B4O5S (No. 1)
functional: r2SCAN+rVV10
elastic shear modulus: 21 GPa
modulus of elasticity in tension: 48 GPa

NiAs-type chromium monotelluride
functional: DFT (r2SCAN)
elastic shear modulus: 20 GPa
modulus of elasticity in tension: 55 GPa

Au3AlO4 (No. 2)
functional: DFT (r2SCAN)
elastic shear modulus: 45 GPa
modulus of elasticity in tension: 121 GPa

Al3VO7 (R3)
functional: DFT (r2SCAN)
elastic shear modulus: 89 GPa
modulus of elasticity in tension: 216 GPa

orthorhombic NbO(PO4) (Pnma)
functional: DFT (r2SCAN)
elastic shear modulus: 60 GPa
modulus of elasticity in tension: 159 GPa

stannite Cu2HgSiTe4
functional: r2SCAN+rVV10
elastic shear modulus: 24 GPa
modulus of elasticity in tension: 63 GPa

MgZr3N4 (I4/mmm)
functional: DFT (r2SCAN)
elastic shear modulus: 173.3 GPa
modulus of elasticity in tension: 419 GPa

MgZr3O4N2 (P1)
functional: DFT (r2SCAN)
elastic shear modulus: 82 GPa
modulus of elasticity in tension: 213 GPa

2H-barium manganite (No. 194)
functional: r2SCAN+U
elastic shear modulus: 26 GPa
modulus of elasticity in tension: 72 GPa

BaMnNi3ZnGaGeAs (No. 129)
functional: DFT (r2SCAN)
elastic shear modulus: 34 GPa
modulus of elasticity in tension: 90 GPa

Ge5Si3O16 (No. 65)
functional: DFT (r2SCAN)
elastic shear modulus: 173 GPa
modulus of elasticity in tension: 429 GPa

CuNiF7 (No. 2)
functional: DFT (r2SCAN)
elastic shear modulus: 17 GPa
modulus of elasticity in tension: 41 GPa

orthorhombic MnP (Pnma)
functional: DFT (r2SCAN)
elastic shear modulus: 115 GPa
modulus of elasticity in tension: 253 GPa

TiV2O4 (No. 62)
functional: r2SCAN+U
elastic shear modulus: 55 GPa
modulus of elasticity in tension: 144 GPa

Na3BiNi2O6 (No. 12)
functional: r2SCAN+U
elastic shear modulus: 69 GPa
modulus of elasticity in tension: 171 GPa

KNiO2 (No. 122)
functional: DFT (r2SCAN)
elastic shear modulus: 26 GPa
modulus of elasticity in tension: 69 GPa

Fe2Pd3CuAl6 (No. 123)
functional: DFT (r2SCAN)
elastic shear modulus: 83 GPa
modulus of elasticity in tension: 209 GPa

CsGa3Te8Cl12 (P1)
functional: r2SCAN+rVV10
elastic shear modulus: 5 GPa
modulus of elasticity in tension: 12 GPa

Fe17Ti6O32 (No. 1)
functional: r2SCAN+U
elastic shear modulus: 54 GPa
modulus of elasticity in tension: 146 GPa

Ca(VO)2(PO4)2 (No. 43)
functional: r2SCAN+U
elastic shear modulus: 74 GPa
modulus of elasticity in tension: 185 GPa

MnFeF5 (No. 14)
functional: r2SCAN+U
elastic shear modulus: 30 GPa
modulus of elasticity in tension: 78 GPa

Ba4Mn2TaSbO11F (I4mm)
functional: DFT (r2SCAN)
elastic shear modulus: 80 GPa
modulus of elasticity in tension: 203 GPa

Ta6ReCo6 (No. 166)
functional: DFT (r2SCAN)
elastic shear modulus: 109 GPa
modulus of elasticity in tension: 279 GPa

ThOsTa2O3 (No. 67)
functional: DFT (r2SCAN)
elastic shear modulus: 89 GPa
modulus of elasticity in tension: 233 GPa

BaNi9 (No. 147)
functional: DFT (r2SCAN)
elastic shear modulus: 25 GPa
modulus of elasticity in tension: 66 GPa

MoCrInC (No. 187)
functional: DFT-PBEsol
elastic shear modulus: 87 GPa
modulus of elasticity in tension: 224 GPa

TaMn2C2 (No. 166)
functional: DFT-PBEsol
elastic shear modulus: 104 GPa
modulus of elasticity in tension: 271 GPa

scheelite-type LuVO4 (I41/a)
functional: DFT (r2SCAN)
elastic shear modulus: 67 GPa
modulus of elasticity in tension: 177 GPa

Ca3RuO6 (R-3)
functional: DFT (r2SCAN)
elastic shear modulus: 45 GPa
modulus of elasticity in tension: 119 GPa

TiWO4 (P21)
functional: DFT (r2SCAN)
elastic shear modulus: 96.4 GPa
modulus of elasticity in tension: 254 GPa

LiSiBO4 (No. 7)
functional: DFT (r2SCAN)
elastic shear modulus: 79 GPa
modulus of elasticity in tension: 187 GPa

Co2Ga (No. 139)
functional: DFT (r2SCAN)
elastic shear modulus: 64 GPa
modulus of elasticity in tension: 170 GPa